- Au10SbAs in R32: PET-OMAD-S (machine-learned potential) (remark: doubtful: the cell and its end members may not have kept one structure) enthalpy of mixing ΔH$_{mix}$ from the R32 end members Au$_{5}$Sb and Au$_{5}$As 0.912 meV atom⁻¹